First-principles data

RuNi (R-3m), neutral Ru vacancy, 32-atom cell by LDA (VWN) → D(E) averaged from about 0.4 eV below to about 0.4 eV above E_F 1.496 states/eV per atom
CoF2 (P42/mnm), neutral Co vacancy, under -1.6% of biaxial strain in the (001) plane, 24-atom cell by PBEsol → total spin magnetic moment of the cell 23 μB, maximum local spin moment 2.789 μB
AgAuSSe (R3m) by PET-OMat-S (machine-learned potential) → stiffness matrix element C11 71.83 GPa, stiffness matrix element C12 53.33 GPa, stiffness matrix element C13 44.20 GPa, stiffness matrix element C33 79.37 GPa, stiffness matrix element C44 4.66 GPa
Zn₆S₅Se (P3m1), substitutional P on the S site (site 5 of 5), 1 in 20 by PBEsol → ΔE_sub 2.3 eV